DFT results

Crystal & Space group & System & Functional & Remark & Result & experiment \\
\hline
C$_{32}$H$_{34}$N$_2$O$_2$S$_2$ & P$\bar{1}$ & at 1.5 GPa & mTASK & doubtful & reciprocal of the direction-averaged inverse hole effective mass 6.823 m₀ & - \\
PbTi$_2$GeO$_6$ & Fm$\bar{3}$m & at 8 GPa & optB86b-vdW & - & reciprocal of the direction-averaged inverse hole effective mass 0.423 m₀ & - \\
Y$_4$Hf$_3$Ti$_3$O$_{18}$ & Cm & - & DFT (r2SCAN) & doubtful & reciprocal of the direction-averaged inverse hole effective mass 1.424 m₀ & - \\
BaMg$_2$P$_2$O$_8$ & P$\bar{3}$ & - & hybrid DFT (HSE06) & doubtful & reciprocal of the direction-averaged inverse hole effective mass 6.730 m₀ & - \\
Pb$_3$NiO$_4$ & R$\bar{3}$c & - & DFT (PBEsol) & doubtful & reciprocal of the direction-averaged inverse hole effective mass 1.209 m₀ & - \\
GaB$_4$As$_3$PSb & P1 & +2% biaxial strain in the (100) plane, other dimensions held & DFT (PBEsol) & - & reciprocal of the direction-averaged inverse hole effective mass 0.226 m₀; E(ε) − E(0) 11.14 meV/atom; mean biaxial stress (tension positive) 5.567 GPa & - \\
BaHfAsPO8 & Cm & +2.4% biaxial strain in the (100) plane, other dimensions held & mBJ & doubtful & reciprocal of the direction-averaged inverse hole effective mass 5.927 m₀ & - \\
KYHfTiO$_6$ & F$\bar{4}$3m & at 8 GPa & DFT (PBEsol) & doubtful & reciprocal of the direction-averaged inverse hole effective mass 1.030 m₀ & - \\
Cd$_2$Zn$_4$S$_2$TeSe$_3$ & Cm & -1% uniaxial strain along [001] & DFT (PBEsol) & - & reciprocal of the direction-averaged inverse hole effective mass 0.232 m₀; E(ε) − E(0) 0.530 meV/atom; σ (uniaxial, tension positive) -0.649 GPa & - \\
Sr$_3$Ga$_2$O$_6$ & R$\bar{3}$c & - & DFT (PBEsol) & doubtful & reciprocal of the direction-averaged inverse hole effective mass 3.467 m₀ & - \\
LaH2Cl & R-3m & - & r2SCAN+rVV10 & - & reciprocal of the direction-averaged inverse hole effective mass 0.505 m₀ & - \\
BeFeSi & I4mm & - & mBJ & - & reciprocal of the direction-averaged inverse hole effective mass 0.361 m₀ & - \\
Al$_3$Ga$_3$S$_6$TeSe$_2$ & Cm & +3% biaxial strain in the (001) plane, other dimensions held & TASK & - & reciprocal of the direction-averaged inverse hole effective mass 0.918 m₀ & - \\
ordered In$_{1.5}$Al$_{0.5}$O$_3$ & R3 & at 9 GPa & DFT (r2SCAN) & doubtful & reciprocal of the direction-averaged inverse hole effective mass 2.475 m₀ & - \\
C$_{24}$H$_{20}$Si & P$\bar{4}$2$_1$c & +1% biaxial strain in the (110) plane & rVV10 & doubtful: the cell isn't fully relaxed & reciprocal of the direction-averaged inverse hole effective mass 2.694 m₀; E(ε) − E(0) 0.135 meV/atom; mean biaxial stress (tension positive) 0.223 GPa & - \\
AlGa$_3$S$_4$Br$_4$ & Cm & - & r2SCAN+D3(BJ) & - & reciprocal of the direction-averaged inverse hole effective mass 1.227 m₀ & - \\
1:2 ordered perovskite Ba$_3$MgTa$_2$O$_9$ & - & - & DFT (PBEsol) & doubtful & reciprocal of the direction-averaged inverse hole effective mass 1.261 m₀ & - \\
C3H3IN2O3 & P21/m & - & r2SCAN+D3(BJ) & doubtful & reciprocal of the direction-averaged inverse hole effective mass 2.094 m₀ & - \\
BaSrGeS$_4$ & P2$_1$/m & -2.4% uniaxial strain along [100] & DFT (r2SCAN) & - & reciprocal of the direction-averaged inverse hole effective mass 0.734 m₀; E(ε) − E(0) 1.956 meV/atom; σ (uniaxial, tension positive) -0.882 GPa & - \\
BiSeI & P21/m & +0.5% biaxial strain in the (100) plane & r2SCAN+D3(BJ) & doubtful & reciprocal of the direction-averaged inverse hole effective mass 2.800 m₀ & - \\
Sn$_3$Bi$_6$Te$_{11}$Se & Cm & - & rev-vdW-DF2 & - & reciprocal of the direction-averaged inverse hole effective mass 0.097 m₀ & - \\
Ga2O6BrCl & R3m & - & DFT (r2SCAN) & - & reciprocal of the direction-averaged inverse hole effective mass 2.740 m₀; shear modulus (VRH average) 11.20 GPa; Hill-averaged Young's modulus 27.94 GPa; C$_{11}$ 46.69 GPa; C$_{12}$ 20.14 GPa & - \\
NaLuTe$_2$ & P6$_3$/mmc & - & DFT (PBEsol) & - & reciprocal of the direction-averaged inverse hole effective mass 0.295 m₀; shear modulus (VRH average) 15.58 GPa; Hill-averaged Young's modulus 40.44 GPa; C$_{11}$ 66.12 GPa; C$_{12}$ 19.98 GPa & - \\
Cs2InBr5 & P4/mmm & on the lattice of Cs2InCl5 & DFT (r2SCAN) & doubtful & reciprocal of the direction-averaged inverse hole effective mass 1.004 m₀ & - \\
Li$_7$TaO$_6$ & R3 & -0.5% biaxial strain in the (10-10) plane & r2SCAN-L & - & reciprocal of the direction-averaged inverse hole effective mass 1.255 m₀ & - \\
Mg$_2$AgGaTe$_3$Se & Cm & - & DFT (LDA) & - & reciprocal of the direction-averaged inverse hole effective mass 0.292 m₀ & - \\
4H-SiC & - & - & GLLB-SC & - & reciprocal of the direction-averaged inverse hole effective mass 0.609 m₀ & hole mass 1 m_e (4H, density-of-states) \\
C$_{14}$H$_6$Br$_2$O$_2$ & P$\bar{1}$ & at 6 GPa & r2SCAN+D3(BJ) & doubtful & reciprocal of the direction-averaged inverse hole effective mass 4.445 m₀ & - \\
SrPb2Te3 & P-3m1 & - & optB88-vdW & - & reciprocal of the direction-averaged inverse hole effective mass 0.244 m₀ & - \\
InTaO$_4$ & Cmc2$_1$ & - & DFT (PBEsol) & doubtful & reciprocal of the direction-averaged inverse hole effective mass 1.426 m₀ & - \\
Sn$_2$BiNbO$_6$ & R3 & - & rev-vdW-DF2 & - & reciprocal of the direction-averaged inverse hole effective mass 0.672 m₀ & - \\
NaLaTi$_2$O$_6$ & P4/mmm & - & SCAN & doubtful & reciprocal of the direction-averaged inverse hole effective mass 1.423 m₀ & - \\